First-principles data

The band of the O-H stretch of hydrogen-bonded OH bonded to Si (the lower in wavenumber of 2 such; one mode per cell) at the reacting site after the step O-H* + SiMe3(NMe2) → O-SiMe3* + HNMe2 on α-quartz SiO2(0001), geminal silanol density 9.7 nm⁻² (1.4 nm² supercell) was studied in PBEsol (remark: the product may have lower forms), where its average length of the stretching bonds equals 1.009 Å. AlN:Sr,Hf (8.33 and 8.33 cat%, respectively), layered hexagonal structure with the layers fixed flat (stress-free, Al40Sr4Hf4N48 SQS supercell, one configuration) was studied in r2SCAN (remark: the same calculation in HSE06 missed its lab check), where its calculated energy band gap (counting any defect levels) equals 2.62 eV.